First-principles data

With HSE06 on r2SCAN geometries, we obtain for an In atom (bonded to 4 O; to 5 O without the defect; 2.30 Å from the defect) at an O vacancy holding one H (charge +1; as H on metal; the missing O was bonded to 1 In, 1 Ga and 1 Zn; nearest metals Ga at 1.7 Å, Zn at 2.0 Å, In at 2.3 Å, Ga at 2.8 Å and Ga at 3.3 Å) in amorphous InGaZnO4 of low density (5.53 g/cm³) (remark: such values missed their lab check, which had only other elements; a learned potential made the glass; includes a lasting rearrangement of the glass) a ¹¹⁵In quadrupolar coupling constant C_Q of 309 MHz.